Ti3PbO7 in P21/m, substitutional Sn impurity at the Pb site (Sn_Pb), sublattice concentration 1/4 | LDA | theoretical width of the largest electronic gap close to E_F: 1.621 eV | theoretical occupied-unoccupied gap: 1.621 eV
CsO3Br in R3m, S substituting for Br, 1 in 9 | LDA (remark: doubtful) | theoretical width of the largest electronic gap close to E_F: 2.335 eV